As1 Ga1, v_{Ga}, charge -2, spin 1/2, about C3v symmetry, nucleus: As with 3 Ga at 2.45 to 2.46 Å, with the most spin by r2SCAN on HSE06 geometries (remark: sensitive to the k-mesh; rough, as it's sensitive to the k-mesh) → ⁷⁵As nuclear quadrupole coupling constant 70.1 MHz
alpha-quartz SiO2 in P3221, no. 154, (As_{Si}–F_{i}) defect complex, charge +1, spin 1/2, about C1 symmetry, nucleus: As with 4 O at 1.68 to 1.69 Å, part of the defect, 2.35 Å from the atom with the most spin by hybrid DFT (HSE06) → ⁷⁵As nuclear quadrupole coupling constant 34.1 MHz, asymmetry parameter of the electric-field-gradient (EFG) tensor 0.65, Voronoi atomic spin population ρ -0.004 electrons, s-orbital spin population in the atom's PAW sphere -0.001 electrons, site-projected net spin of p character (PAW sphere) -0.002 electrons, d-projected spin magnetization within the atom's PAW sphere -0.001 electrons
Si, (As_{Si}–Pt_{Si}) defect complex, charge 0, spin 1/2, about Cs symmetry, nucleus: As with 3 Si at 2.37 to 2.38 Å and 1 Pt at 2.43 Å, part of the defect, 2.43 Å from the atom with the most spin by r2SCAN on HSE06 geometries → ⁷⁵As nuclear quadrupole coupling constant -110 MHz, Voronoi atomic spin population ρ 0.011 electrons
β-Si3N4, As_{N}, charge -3, spin 1/2, on the N site with 3 Si at a mean 1.74 Å, about C1 symmetry, nucleus: As with 2 Si at 2.28 to 2.33 Å, part of the defect and with the most spin by PBEsol on HSE06 geometries (remark: this charge is never the stable one) → ⁷⁵As nuclear quadrupole coupling constant -86.0 MHz, Voronoi atomic spin population ρ 0.221 electrons